Computed values

| Compound | Symmetry | Functional | Volume per atom [Å^3/atom] |
|---|---|---|---|
| RbK2Cu3P2 | R-3m | PBEsol | 23 |